DFT results

HSE06 (relaxed in HSE06) run on V_O in a-In2O3, Fermi energy at EC, chemical potential set by ½O2 (remark: a learned potential made the glass; not checked against measurements) finished: standard deviation among samples of the formation energy at the energetically most favorable site, charge +2 = 0.21 eV